DFT results

Q: What does PBEsol give for a boron-for-carbon substitution in tetragonal AuC2Cs in P4/mmm (1 in every 32 substituted)?
A: The net spin magnetisation per cell is 1 Bohr magnetons and the maximum local spin moment is 0.157 Bohr magnetons.

Q: What does r2SCAN give for Ge substituting for Ga in Ga2Se2Te in I41md (1 in 16)?
A: The net spin magnetisation per cell is 1 Bohr magnetons and the maximum local spin moment is 0.209 Bohr magnetons.

Task: estimate the r2SCAN+rVV10 result for a scandium-for-tellurium substitution in α-tellurium dioxide in P41212 (1 in every 16 substituted).
Answer: net spin magnetisation per cell 1 Bohr magnetons and maximum local spin moment 0.091 Bohr magnetons

Q: What does r2SCAN+D4 give for an aluminum-for-magnesium substitution (site 1 of 3) in trigonal As4CaMg5 in P-3m1 (1 in every 35 substituted)?
A: The net spin magnetisation per cell is 1 Bohr magnetons and the maximum local spin moment is 0.354 Bohr magnetons.

Task: estimate the AM05 result for Nb substituting for Si in β-Si3N4 in P63/m (16.7% Nb) (remark: doubtful).
Answer: net spin magnetisation per cell 0.250 Bohr magnetons

Task: estimate the HSE06 result for a lutetium-for-holmium substitution in trigonal CHo2N2O2 in P-3m1 (1 in every 8 substituted).
Answer: net spin magnetisation per cell 28 Bohr magnetons and maximum local spin moment 3.939 Bohr magnetons

Q: What does LDA give for Mn substituting for Co (site 1 of 2) in Ru7Co3 in P-6m2 (16.7% Mn) (remark: doubtful)?
A: The net spin magnetisation per cell is 4.857 Bohr magnetons.

Q: What does r2SCAN give for a neutral bromine monovacancy in cubic Br6Rb2Re in Fm-3m (calculated in a cell of 36 atoms) (remark: not the ground state)?
A: The net spin magnetisation per cell is 13 Bohr magnetons and the maximum local spin moment is 2.779 Bohr magnetons.